First-principles data

Compound & Case & Theory & Remark & ¹⁷O quadrupolar coupling constant C_Q [MHz] & Asymmetry parameter η of the electric field gradient tensor \\
\hline
low-density amorphous structure of InGaZnO₄ at 4.75 grams per cubic centimetre & O atom (of a hydroxyl; neighbours In at 2.06 Å (which has 4 O), In at 2.30 Å (5 O); H at 0.968 Å; 0.97 Å from the defect) at interstitial H (charge +1; as a hydroxyl; nearest metals In at 2.6 Å, In at 2.6 Å, Zn at 3.7 Å, Zn at 3.7 Å and Zn at 3.8 Å) & HSE06 on r²SCAN geometries & such values missed their lab check; a learned potential made the glass & 8.00 & 0.64 \\